Computed values

We ran GGA-PBEsol on tetragonal Ag2HgBr4 in I-42m, no. 121 and found that its minimum optical phonon frequency ω_min at the Γ point (imaginary modes negative) is 27.71 cm^-1.
We ran rVV10 on trigonal Ag2RhBr6 in P-31m, no. 162 and found that its minimum optical phonon frequency ω_min at the Γ point (imaginary modes negative) is 25.96 cm^-1.
When monoclinic YAgSnTe3 in P2_1/m, no. 11 is calculated with PET-OMAD-S (machine-learned potential), the minimum optical phonon frequency ω_min at the Γ point (imaginary modes negative) is 12.26 cm^-1.
We ran GGA-PBEsol on monoclinic Ca3Al2Ge4 in C2/m, no. 12 and found that its minimum optical phonon frequency ω_min at the Γ point (imaginary modes negative) is 71.54 cm^-1.
We ran rVV10 on orthorhombic MoSeTe in Pnnm, no. 58 and found that its minimum optical phonon frequency ω_min at the Γ point (imaginary modes negative) is 19.68 cm^-1.
When tetragonal BaVNiP2 in I-4m2, no. 119 is calculated with MACE-MPA-0 (machine-learned potential), the minimum optical phonon frequency ω_min at the Γ point (imaginary modes negative) is 87.02 cm^-1.
We ran SevenNet-l3i5 (machine-learned potential) on Nb5Mo4 in I4/mmm and found that its minimum optical phonon frequency ω_min at the Γ point (imaginary modes negative) is 95.24 cm^-1.
We ran PET-OMat-S (machine-learned potential) on tetragonal ZrCo2Ni4 in I4/mmm, no. 139 and found that its minimum optical phonon frequency ω_min at the Γ point (imaginary modes negative) is 126.0 cm^-1.
When cubic MoCoSi in F-43m, no. 216 is calculated with PET-OMat-S (machine-learned potential), the minimum optical phonon frequency ω_min at the Γ point (imaginary modes negative) is 257.1 cm^-1.
When CaZnAsCl in R-3m is calculated with PET-OMAD-S+D3(BJ) (machine-learned potential), the minimum optical phonon frequency ω_min at the Γ point (imaginary modes negative) is 46.95 cm^-1.
When trigonal HgZn2S3 in P3m1, no. 156 is calculated with LDA, the minimum optical phonon frequency ω_min at the Γ point (imaginary modes negative) is 27.55 cm^-1.
When Ti4AuZnC2 in P-6m2 is calculated with GGA-PBEsol, the minimum optical phonon frequency ω_min at the Γ point (imaginary modes negative) is 59.71 cm^-1.
When tetragonal Ni2AgAl3 in P4/mmm, no. 123 is calculated with MACE-MPA-0 (machine-learned potential), the minimum optical phonon frequency ω_min at the Γ point (imaginary modes negative) is 53.32 cm^-1.
When tetragonal Pb3Sn2S3Se2 in I4mm, no. 107 is calculated with GGA-PBEsol, the minimum optical phonon frequency ω_min at the Γ point (imaginary modes negative) is -55.98 cm^-1.
We ran PET-OMat-S (machine-learned potential) on rhombohedral LaNiAl4Ge2 in R-3m, no. 166 and found that its minimum optical phonon frequency ω_min at the Γ point (imaginary modes negative) is 75.72 cm^-1.
We ran GGA-PBEsol on rhombohedral ordered LaTe0.75S0.25 in R-3m, no. 166 and found that its minimum optical phonon frequency ω_min at the Γ point (imaginary modes negative) is 60.40 cm^-1.